DFT results

Formula	Symmetry	Case	Functional	Remark	Result
clean TiN(100)	-	reaction [CH3O]* + Ru(EtCp)2 → EtCp* + [CH3O]Ru(EtCp)* (Ru(EtCp)2 = bis(ethylcyclopentadienyl)ruthenium) at a full inhibitor layer of trimethoxy(phenyl)silane (bound by SiPh(OMe)3 → SiC8H11O2* + CH3O*; 1.1 per nm²), less one molecule per cell,, 1.78 nm² cell, gas at 10 Pa	transition-state theory on r2SCAN+rVV10	not checked against measurements; an unconfirmed saddle; its electronic state is in doubt; with estimated vibrations	log10 of the prefactor of the reaction from the adsorbed state in s⁻¹ (250 °C) 13.5; log10 of the rate constant of the reaction from the adsorbed state in s⁻¹ (250 °C) -12.2
clean Si0.25Ge0.75(001)-2×1	-	band of the bend of SiH bonded to two Ge and Si (2 modes per cell) at the reacting site after the step SiH2Cl2(g) → SiHCl2* + H* (at the two atoms of one dimer (bare Si and bare Si)), 2.5 nm² cell	PBEsol	not checked against measurements; the product may have lower forms	infrared intensity (per cell, field normal to the surface) 1.0 km/mol
the gas-phase reaction MoH2Cp2 + SiH3OH → MoH(OSiH3)Cp2 + H2	-	second reactant: a molecular model of a lone silanol, in its smallest model; surface modeled: silica	transition-state theory with Eckart tunneling on PBE0-D3(BJ)//ωB97X-D3(BJ)	not checked against measurements	log10 of the rate constant in cm³ molecule⁻¹ s⁻¹ (100 °C, high-pressure limit) -39.7; log10 of the rate constant in cm³ molecule⁻¹ s⁻¹ (200 °C, high-pressure limit) -34.3; log10 of the rate constant in cm³ molecule⁻¹ s⁻¹ (300 °C, high-pressure limit) -30.8; log10 of the rate constant in cm³ molecule⁻¹ s⁻¹ (400 °C, high-pressure limit) -28.3
bulk crystalline CuCl2	C2/m	etch reaction CuCl2(s) + Hhfac(g) → CuCl(hfac)(g) + HCl(g)	RPBE//r2SCAN+rVV10	only r2SCAN+rVV10 has a lab check's verdict	overall reaction energy per atom removed 0.49 eV